Calculated properties

* β-Si3N4(10-10) with surface densities of 4.5 nm⁻² for NH2 and 4.5 nm⁻² for NH, band of the rock of NH2 bonded to Si (2 modes per cell) at the reacting site before the step N-H* + SiMe3(NMe2) → N-SiMe3* + HNMe2, 1.3 nm² surface cell: DFT-PBEsol (remark: such values missed their lab check in r2SCAN+rVV10) intensity-weighted harmonic frequency ΣI_iω_i/ΣI_i 922 cm-1